DFT results

According to rev-vdW-DF2, the activated complex for boron diffusion into the (100) face of tungsten (B coverage 1.2 atoms/nm², between the most stable surface site and the most stable subsurface site up to 2.15 Å deep) (remark: the saddle leads to a state with a displaced host atom) has a maximum displacement of the host atoms of 1.24 Å and a host deformation energy of 1.79 eV.
According to rev-vdW-DF2, the transition state for inward diffusion of B at CoSi2(110) with mixed Co/Si termination (B coverage 1.2 atoms/nm², between the most stable surface site and the most stable subsurface site up to 2.15 Å deep) has a maximum displacement of the host atoms of 1.17 Å and a host deformation energy of 1.48 eV.
According to rev-vdW-DF2, subsurface interstitial H under the Al-terminated Al3Ti(110) surface (the most weakly bound atom of an adsorbed layer of 10.0 H atoms/nm² (7 per cell), with the others left on the surface, most stable site 2.15 to 5 Å deep) has a maximal host-lattice displacement u_max produced jointly by all H atoms in the cell of 0.30 Å and a total strain energy of the substrate in the simulation cell, arising from all its H atoms of 0.64 eV.
At the rev-vdW-DF2 level, the boron atom adsorbed on the (10-11) surface of ruthenium (B coverage 1.5 atoms/nm², lowest-energy site) shows a maximum displacement of the host atoms of 0.09 Å and a host deformation energy of 0.17 eV.
According to rev-vdW-DF2, an adsorbed F atom on ScSi(010) with Sc termination (axes c < a < b, the most weakly bound atom of an adsorbed layer of 10.3 F atoms/nm² (6 per cell), with the others left on the surface, most stable site) has a maximal host-lattice displacement u_max produced jointly by all F atoms in the cell of 0.95 Å and a total strain energy of the substrate in the simulation cell, arising from all its F atoms of 5.01 eV.
According to rev-vdW-DF2, P at the transition state for diffusion into the stepped Ir(211) surface (P coverage 1.4 atoms/nm², between the most stable surface site and the most stable subsurface site up to 2.15 Å deep) (remark: the saddle leads to a state with a displaced host atom) has a maximum displacement of the host atoms of 1.53 Å and a host deformation energy of 3.24 eV.
At the rev-vdW-DF2 level, subsurface S interstitial at the Si-terminated (112) surface of tetragonal WSi2 (S areal density 1.2 nm⁻², energetically preferred site between 2.15 and 4.3 Å deep) (remark: metastable, as a structure with a displaced host atom lies over 1 eV lower) shows a maximum displacement of the host atoms of 1.09 Å and a host deformation energy of 4.76 eV.
At the rev-vdW-DF2 level, atomic N on the Al-terminated γ-TiAl(110) surface (indices of the four-atom cell, 1.5 N atoms/nm², most stable site) shows a maximum displacement of the host atoms of 0.12 Å and a host deformation energy of 0.17 eV.